DFT results

Calculations on tantalum platinum silicide (TaPtSi) (F4̄3m, #216) (pressure: 16 GPa) with SevenNet-0 (machine-learned potential) yield an average volume per atom of 17 Å3/atom.